DFT results

Substitutional boron on the sulfur site in CdI2-type hafnium disulfide was studied in DD-RSH-CAM (remark: a further charge may be stable), where its highest stable charge equals 5 e.
Within r2SCAN on r2SCAN+rVV10 geometries, 2H-WS₂ (P63/mmc) with 6.25% of the S atoms replaced by Te (2.3×10²¹ cm⁻³) (layered crystal in bulk form, neutral dopant superlattice, r2SCAN+rVV10 cell parameters of the undoped host, SOC excluded) (remark: not checked against measurements) is found to have a dopant scattering potential for electrons (rms matrix element times cell volume, between states 1.14 Å⁻¹ apart and 0.01 eV from the band edge) of 17 eV Å³.
Within HSE06-D3(BJ)//r2SCAN+rVV10, the reaction Hf(OCH3)4* → Hf(OCH3)4(g) at the added Hf atom (originally bonded to 6 F) on HfF₄(100) plus one HfF₄ unit (surface unit cell of 1.52 nm²) (remark: not checked against measurements) is found to have a desorption energy of the etch product of 2.65 eV.
Intact adsorbed MoCl5 on a-Al₂O₃ with OH coverage of 7.2 nm⁻² (coverage 0.90 × 10¹⁴ cm⁻²) was studied in r2SCAN on r2SCAN+rVV10 geometries (remark: one small patch, and a learned potential made the glass; the surface is metastable, as it has a lower form), where its shift of the vacuum level by the adsorbate (relative to the adsorbate-free surface) equals 0.73 eV.